β-Ga2O3:S (C2/m, [S] = 6.3×10²⁰ cm⁻³, on 1.11% of O sites), periodic array of neutral dopants, site beside 3 Ga (1 of them tetrahedral), at the undoped r2SCAN lattice, no spin-orbit coupling / r²SCAN (remark: not checked against measurements) / calculated Ē(S p, gap) − EV 0.34 eV / calculated low-energy edge of the S p gap level, E − EV 0.20 eV / calculated upper edge of the S p gap level relative to the VBM 0.46 eV / in-gap S p-level filling 100 % / S-projected weight of the S p-derived gap state 31 %